DFT results

orthorhombic SnAg3(100) surface in Imm2, thickness t = 4.7 Å by r2SCAN (remark: doubtful) => WF 4.3 eV
Ca4Au5In in P4/mmm by PBEsol => bulk elastic modulus 62 GPa